First-principles data

2H-aluminium nitride, (10-10) facet, 10.8 Å film | PBE+D3(BJ) | conduction band minimum below the vacuum level 2.9 eV [expt.: AlN (wurtzite, P63mc): electron affinity 1.9 eV (298 K)]